DFT results

formula & symmetry & system & theory & remark & γ$_{surf}$ [J/m2] \\
\hline
ZrB4 & P4/mbm & (111) surface & r2SCAN+rVV10 & - & 1.63 \\
Tl$_{2}$CN$_{2}$ & P$\bar{1}$, #2 & (01$\bar{2}$)-oriented surface & r2SCAN+rVV10 & - & 0.26 \\
WTa$_{4}$GeB$_{2}$ & I4/mcm, #140 & (114)-oriented surface & r2SCAN & - & 3.08 \\
SnTiO$_{4}$ & I4$_{1}$md, #109 & (100)-oriented surface & r2SCAN+U+rVV10 & - & 1.11 \\
ordered CdTe$_{0.25}$S$_{0.75}$ & I$\bar{4}$2m, #121 & (102)-oriented surface & r2SCAN+rVV10 & - & 0.49 \\
Zn$_{2}$CaF$_{6}$ & Pnma, #62 & (111)-oriented surface & r2SCAN & - & 0.63 \\
Al$_{2}$ZnGeN$_{4}$ & I$\bar{4}$2m, #121 & (111)-oriented surface & r2SCAN & may be polar & 2.69 \\
Tl8ZrTi7W8O40F8 & Cm & (20-1) surface & r2SCAN & - & 0.66 \\
Nb$_{15}$Ba$_{2}$O$_{32}$ & R$\bar{3}$, #148 & (10$\bar{1}$7)-oriented surface & r2SCAN & perhaps lowered by a distortion & 1.23 \\
Co$_{2}$Tb$_{3}$Ge$_{4}$ & C2/m, #12 & (20$\bar{3}$)-oriented surface & r2SCAN & - & 1.18 \\
Al$_{4}$FeMn & Cmmm, #65 & (100)-oriented surface & r2SCAN & - & 1.16 \\
Au2SnSe3 & Cc & (11-1) surface & r2SCAN+rVV10 & perhaps lowered by a distortion & 0.41 \\
Sn$_{3}$Zr$_{5}$P & P6$_{3}$/mcm, #193 & (21$\bar{3}$0)-oriented surface & r2SCAN & - & 1.68 \\
Ti3Pb & P63/mmc & (10-10) surface & r2SCAN & - & 1.22 \\
Na2GdCl5 & Pnma & (100) surface & r2SCAN & - & 0.19 \\
PmAlSi & I41md & (110) surface & r2SCAN & - & 1.22 \\
In$_{3}$AsTe$_{3}$ & Cm, #8 & (010)-oriented surface & r2SCAN+rVV10 & - & 0.49 \\
NdDy & R3m & (01-15) surface & r2SCAN+rVV10 & - & 1.12 \\
Pt$_{2}$LaLi$_{3}$ & P6/mmm, #191 & (0001)-oriented surface & r2SCAN & - & 0.80 \\
Hf3Zr6N & Cmc21 & (111) surface & r2SCAN & - & 2.08 \\
Zr$_{4}$YN$_{4}$ & I4/m, #87 & (310)-oriented surface & r2SCAN+rVV10 & - & 1.71 \\
AlTiAu$_{2}$ & Fm$\bar{3}$m, #225 & (111)-oriented surface & r2SCAN+rVV10 & - & 1.46 \\
ordered TiGe$_{0.25}$Si$_{1.75}$ & P$\bar{1}$, #2 & (010)-oriented surface & r2SCAN & - & 1.61 \\
Sc2NiSi & P21/m & (100) surface, no spin & r2SCAN+rVV10 & - & 1.30 \\
TaCu$_{2}$RbTe$_{4}$ & Ama2, #40 & (010)-oriented surface & r2SCAN & - & 0.12 \\
InHf$_{3}$N & Cmcm, #63 & (021)-oriented surface & PBEsol & - & 2.07 \\
A15 Nb$_{3}$Ge & - & (110)-oriented surface & r2SCAN & - & 2.05 \\
PtBi$_{24}$Sb$_{7}$S$_{48}$ & P1, #1 & (101)-oriented surface & r2SCAN+rVV10 & may be polar & 0.40 \\
Sc$_{17}$B$_{36}$Sb & R$\bar{3}$m, #166 & (01$\bar{1}$2)-oriented surface & r2SCAN & - & 2.28 \\
Zr$_{5}$BSb$_{3}$ & P6$_{3}$/mcm, #193 & (0001)-oriented surface & r2SCAN & - & 1.39 \\
D024 Ni$_{3}$Ti & - & (10$\bar{1}$0)-oriented surface, no spin & r2SCAN & - & 2.65 \\
Mg$_{16}$OTe$_{8}$S$_{7}$ & I$\bar{4}$, #82 & (112)-oriented surface & r2SCAN & - & 0.65 \\